DFT results

Crystal & Space group & System & Theory & Electron affinity χ [eV] \\
\hline
Sb4S3Te3 & C2/m & (010) surface, 4.1 Å film & PBEsol & 3.34 \\
Bi2TeSe2 & C2/m, #12 & sheet, 1 layer & PBE+D4 & 4.67 \\